Computed values

Calculations on an O dangling bond (backed by one Si) with added H near the interface of SiO2 on 3C-SiC(001) (within non-crystalline SiO2, 3.6 Å from interface no. 1) with HISS (remark: one site in one model; shallow levels aren't counted; a lower structure may be missing) yield a stable charge across the gap of 3C-SiC of 0.00 e.